{"compound": "Rb2SeBr4", "space_group": "I4/mmm", "system": "+1% equibiaxial strain in (110)", "method": "DD-RSH-CAM", "calculated smallest valence-to-conduction band gap at the same k-point [eV]": 4.457}
{"compound": "Al4S4BrClI2", "space_group": "P1", "method": "SCAN0", "calculated smallest valence-to-conduction band gap at the same k-point [eV]": 3.797}
{"compound": "InGaAlP3", "space_group": "P6_3mc", "method": "PBEsol", "compression modulus [GPa]": 78}
{"compound": "CdIn2GeN4", "space_group": "I-42m", "method": "LDA", "atomic volume [Å3/atom]": 13.8}